First-principles data

| Crystal | Functional | Remark | Result |
|---|---|---|---|
| iron-cobalt-boron-phosphorus glass (54 at.% Fe, 28 at.% Co, 12 at.% B and 6 at.% P) | r²SCAN | a learned potential made the glass | density 7.615 g/cm³; mean coordination 12.3; mean bond length 2.491 Å; formation energy -0.0197 eV/atom |
| amorphous Hf85Zr9Sc6 oxynitride with 50% N | r²SCAN | a learned potential made the glass | static dielectric constant 25.3 |